First-principles data

Calculations on Bi2 Ce1 K3 S6 [C2/m, No. 12] with r²SCAN+rVV10 yield a magnetic moment per atom of 0.1 Bohr magnetons per atom.

Calculations on Ag1 Ca2 Sn1 [P4/mmm, No. 123] with r²SCAN yield a CIELAB lightness of 76, a CIELAB a* (+ red, − green) of 3, a b* coordinate in CIELAB colour space of 2 and a chroma C* of 4.